First-principles data

- CHOH* on Cl-precovered Rh(211), 5.6 Cl nm⁻², lateral cell area: 1.07 nm²: rev-vdW-DF2 minimum adsorbate–surface C–Rh distance 2.02 Å, length of the C–H bond in the adsorbed state 1.10 Å, length of the C–O bond in the adsorbed state 1.34 Å, length of the O–H bond in the adsorbed state 0.99 Å